Calculated properties

Cd2Hg2SSeTe2 (Cmm2) / optB88-vdW / formation enthalpy: -0.32 eV/atom
Ca3FeNb2O9 (P-3m1) / DFT-PBEsol / formation enthalpy: -2.65 eV/atom
Mg$_{6}$ZnSe$_{3}$Te$_{4}$ (R3m) / AM05 / formation enthalpy: -0.88 eV/atom
InGaNBi (Pmn21) / DFT-PBEsol (remark: doubtful: it relaxed to a cell whose proportions differ from the given one's by over 8%) / formation enthalpy: 0.17 eV/atom
K$_{4}$GaI$_{5}$ (I4) / DFT (r2SCAN) / formation enthalpy: -1.54 eV/atom
Pt$_{2}$ZnGa$_{2}$ (P$\bar{3}$m1) / DFT-PBEsol / formation enthalpy: -0.57 eV/atom
ordered Cd$_{0.5}$Hg$_{0.5}$Se$_{0.5}$Te$_{0.5}$ (R3m) / DFT-PBEsol / formation enthalpy: -0.32 eV/atom
TiNbGe$_{2}$Si$_{2}$ (F222) / DFT-PBEsol / formation enthalpy: -0.56 eV/atom
CuIrGeS$_{4}$ (Imma) / SOGGA / formation enthalpy: -0.50 eV/atom
Pt$_{3}$Cu (I4/mmm) / DFT (LDA) (remark: doubtful: it includes the strain energy of another functional's geometry) / formation enthalpy: -0.05 eV/atom
Mg2CdN2 (I4/mmm) / hybrid DFT (HSE06) / formation enthalpy: -0.25 eV/atom
ordered Hf$_{0.2}$Zr$_{0.8}$Se$_{2}$ (P$\bar{3}$m1) / optB88-vdW (remark: doubtful: it includes the strain energy of another functional's geometry) / formation enthalpy: -1.46 eV/atom
TiNbCo4Al2 (Pmm2) / SevenNet-l3i5 (machine-learned potential) / formation enthalpy: -0.36 eV/atom
BaNi3Zn2 (P6/mmm) / TM / formation enthalpy: -0.09 eV/atom
Sc$_{3}$Br$_{2}$ClI$_{6}$ (Cm) / PET-OMat-S+D3(BJ) (machine-learned potential) / formation enthalpy: -1.54 eV/atom
ordered PdAl$_{1.75}$In$_{0.25}$ (P$\bar{4}$3m) / DFT-PBEsol / formation enthalpy: -0.56 eV/atom